Computed values

compound, system, method, remark, net areal density of W atoms added per cycle at 300 °C [atoms/nm²], net areal density of W atoms added per cycle at 400 °C [atoms/nm²]
"thermal-mode ALD W on W(110) (precursor: W(C6H6)2, co-reactant: (CH3)3CNH2)", "doses: 10 Pa for 2 s then 100 Pa for 10 s, with 5 s purges", a mean-field microkinetic model on r²SCAN+rVV10//rev-vdW-DF2 (worse than guessing on published processes), "this model missed its lab check; the model has no sink for the precursor's carbon, so any that stays limits growth; no growth of W, with solid WC favoured; that may be false, as this functional puts deposition too far uphill", 0.00, 0.00